Calculated properties

Cr2MoN4Nb (space group P3m1, No. 156) ((0001)-plane biaxial strain: +1.5%) was studied in GGA-PBEsol, where its out-of-plane strain normal to (0001) equals -0.716 %.
YSeH (space group P-6m2) (+1.5% biaxial strain in the (0001) plane) was studied in GGA-PBE, where its out-of-plane strain normal to (0001) equals -0.554 %.
Within rev-vdW-DF2, 2H graphite (carbon) ((0001)-plane biaxial strain: -0.8%) is found to have an out-of-plane strain normal to (0001) of -0.163 %.
InSbSe2Te (space group R3m) (-1% biaxial strain in the (0001) plane) was studied in PBE+D3(BJ), where its out-of-plane strain normal to (0001) equals 1.164 %.
Within PBE+D3(BJ), In3GaSe2S2 (space group P3m1) (+1.5% biaxial strain in the (0001) plane) is found to have an out-of-plane strain normal to (0001) of -0.999 %.
Within r2SCAN meta-GGA, BGaN2 (space group P3m1, No. 156) ((0001)-plane biaxial strain: +0.8%) is found to have an out-of-plane strain normal to (0001) of -0.240 %.
HfZrCN (space group R3m) (-1.5% biaxial strain in the (0001) plane) was studied in GGA-PBEsol, where its out-of-plane strain normal to (0001) equals 0.953 %.
Within GGA-PBE, KGdSeTe (space group R3m) (+1.5% biaxial strain in the (0001) plane) is found to have an out-of-plane strain normal to (0001) of -1.087 %.
α-quartz GeO2 (space group P3221) (+2% biaxial strain in the (0001) plane) was studied in GGA-PBEsol, where its out-of-plane strain normal to (0001) equals -0.914 %.
SSe5V2Zr (space group P3m1, No. 156) ((0001)-plane biaxial strain: -2.4%) was studied in PBE+D3(BJ), where its out-of-plane strain normal to (0001) equals 1.825 %.
Within DFT-LDA, Bi2GaIn (space group R3m, No. 160) ((0001)-plane biaxial strain: +1.6%) is found to have an out-of-plane strain normal to (0001) of -1.150 %.
Within GGA-PBE, Al2GaInN4 (space group P3m1, No. 156) ((0001)-plane biaxial strain: -2%) is found to have an out-of-plane strain normal to (0001) of 0.990 %.